{"formula": "NbVW", "sg": "Cmme", "xc": "r2SCAN", "shortest V–V bond length [Å]": 2.51, "minimum V–W interatomic distance [Å]": 2.62, "shortest Nb–Nb bond length [Å]": 2.74}
{"formula": "Sr3ScP3", "sg": "Pnma", "xc": "r2SCAN+rVV10", "E(VB) − E(VB−1) [eV]": 0.00}